Computed values

AgTaS₃ in P3₁, no. 144 | HSE06 with spin-orbit coupling | HSE06 lowest direct band gap minus fundamental band gap, both including spin–orbit coupling: 0.21 eV